[HSE12s] SrMgAgAl2 (Imm2), (010) surface, 9.0 Å film: E_vac − EF = 3.23 eV
[rSCAN] Ca5Ge3 (I4/mcm), Sb substituting for Ge (8-fold site), 1 in 12 (remark: doubtful: it includes the strain energy of another functional's geometry): substitution energy E_sub = -1.55 eV